Calculated properties

crystal	space group	system	method	remark	result
(001) Ag4O5Te surface	#87	7.8 Å film	r²SCAN+SOC	-	electron affinity 5.25 eV
Ti2Nb2GaC3	P63/mmc	-	v2-sregTM	-	density of states within about 0.4 eV of the Fermi level 0.443 states/eV per atom
BiNi6Sn7	#6	gallium dopant on a tin site (site 5 of 7), 1 in 14	PBEsol	-	substitution energy 0.12 eV
Fe2Ge3Mn	#65	aluminum dopant on a germanium site (site 2 of 2), 1 in 18	r²SCAN+rVV10	doubtful: it includes the strain energy of another functional's geometry	substitution energy -0.49 eV
CoFeZn	#107	-	PBEsol	-	lowest optical phonon at the zone centre (negative if imaginary) 214.0 cm⁻¹
Mg3Y3IrPt2	P31m	neutral Mg vacancy, 27-atom cell, from the pure elements	HSE06	doubtful: it includes the strain energy of another functional's geometry	formation energy 1.74 eV
Co2Ni4PdPt5	#44	-	EAM (force field)	-	volume 12.7 Å³ per atom
Ga3NbZr4	#140	tantalum dopant on a zirconium site, 12.5% Ta	r2SCAN	-	density of states within about 0.4 eV of the Fermi level 0.846 states/eV per atom
Au3Ba2Si	#25	silver dopant on a gold site (next to 2 Si), 1 in 12	SCAN+rVV10	doubtful: it includes the strain energy of another functional's geometry	substitution energy 1.06 eV
Hf2S10Ti2Zr	#164	neutral vacant titanium site, 45-atom cell	HSE06+D3(BJ)	-	theoretical widest gap near the Fermi level 1.202 eV; theoretical gap between filled and empty levels 1.202 eV
(110) CsLiPbSe2 surface	#12	8.6 Å film	PBEsol+D3	-	ionization potential 3.95 eV
(010) AsF6K surface	#12	15.4 Å film	LDA	-	theoretical band gap 5.45 eV